Computed values

intermetallic FeCu [P4/mmm]
functional: PBEsol
remark: doubtful
average nearest-neighbor distance: 2.460 Å
c: 3.726 Å

intermetallic Ti2TaAl3 [Cmmm], under uniaxial strain of -2.4% in the [100] direction
functional: r2SCAN
lattice constant a: 3.891 Å
b-axis length: 12.06 Å
c: 4.104 Å
density: 6.164 g/cm3
average nearest-neighbor distance: 2.792 Å
min. Ta–1NN distance: 2.793 Å